Computed values

orthorhombic cobalt sulfarsenide(010) surface (Pmn21, #31), 9.1 Å thick film | r2SCAN+SOC | density of states within about 0.2 eV of the Fermi level: 0.273 states/eV per atom
orthorhombic Zn2MgS3(010) surface (Imm2, #44), 11.6 Å thick film | sX-LDA | ionization potential: 7.2 eV
Fe3PtNi3 (I4mm), (100) surface, 3.8 Å film | PBEsol | magnetic moment: 1.6 μB/atom
tetragonal AlPtY2(110) surface (P4/mmm, #123), 7.5 Å thick film | SG4 | density of states within about 0.2 eV of the Fermi level: 0.819 states/eV per atom